Computed values

Crystal & Space group & Method & Heat of formation [eV per atom] \\
\hline
Al₄AsBi₃ & Pmm2 & DFT-LDA & -0.09 \\